Computed values

Crystal & Space group & System & Functional & Remark & Result \\
\hline
PdY & Cmcm & grain-boundary-free, perfectly rough surfaces (p = 0), orientationally averaged & r2SCAN + a Boltzmann size-effect model & not checked against measurements; its bulk resistivity comes from a calculation that missed its lab check & ρ$_{film}$ (5 nm, 295 K) 33.0 μΩ-cm; ρ$_{film}$ (10 nm, 295 K) 25.3 μΩ-cm; ρ$_{film}$ (20 nm, 295 K) 21.3 μΩ-cm; ρ$_{film}$ (50 nm, 295 K) 18.9 μΩ-cm \\
aqueous oxidation of the Si-H bond of Si(AsH2)(SiH3)(OH)-H (a cluster model of silicon with arsenic) by HO2⁻ & - & 3 additional explicit water molecules, 1 M etchant, stepwise oxidation & LC-ωPBE-D3(BJ)/SMD//B3LYP-D4 & this method missed its lab check & overall free-energy barrier ΔG‡ (25 °C, largest climb from the reactants or any earlier minimum) 100.2 kJ mol⁻¹; log10 of the reaction rate per bond in 1/s from the Eyring equation at 25 °C with 1 M etchant -4.8 \\
hydroxylated monoclinic ZrO2(-111), with 4.5 bridging OH per nm² & - & reaction O-H* + HfCpCl3 → O-HfCl3* + CpH (HfCpCl3 = trichloro(cyclopentadienyl)hafnium), 1.33 nm² cell, gas at 10 Pa & transition-state theory on rev-vdW-DF2//r2SCAN+rVV10 & this method missed its lab check on sticking probabilities; a higher saddle may lie on the way; includes a rearrangement of the surface & activation energy of the reaction from the adsorbed state, from the local Arrhenius slope at 250 °C 0.85 eV; log10(k/s⁻¹) from the adsorbed state at 250 °C 5.3 \\
fragmentation of surface-bound SiH$_2$OCH(CH$_2$N(CH$_3$)$_2$)(CH$_3$) into SiH$_2$ and 1-dimethylamino-2-propanolate (dmap) adsorbates on δ-Ni$_2$Si(100) with nickel termination (lattice constants b < a < c) & - & dmap: 1-dimethylamino-2-propoxide & r2SCAN+rVV10//rev-vdW-DF2 & the same calculation in rev-vdW-DF2 missed its lab check; a much lower path may exist & reaction barrier measured from the adsorbed reactant 1.15 eV \\